crystal; symmetry; case; functional; shortest Rh–Se separation, defect charge -3 [Å]; off-center displacement of Rh (charge state -3) [Å]
cristobalite-like GeSe2; I-42d; Rh on Ge's site; HSE06; 2.38; 0.59